Crystal; System; Theory; Remark; Absolute IR intensity A per cell (E-field perpendicular to the surface) [km/mol]
(0001)-oriented α-Al2O3 with a hydroxylated surface (15.3 bridging OH sites/nm²); "band of the Ru-C stretch of CH bonded to two C and Ru (mixed with the skeletal bend at CH bonded to two C and Ru; the higher in wavenumber of 2 such; one mode per cell) at the reacting site after the step Ru(chd)(CO)3 → Ru(chd)(CO)2* + CO (chd = 1,3-cyclohexadiene), 1.4 nm² supercell"; DFT (PBEsol); "not checked against measurements; the product may have lower forms; less sure, as it couples to atoms that were held"; 0.1